Calculated properties

HgCdS2 (Cm) by PBEsol -> energy of formation -0.4 eV per atom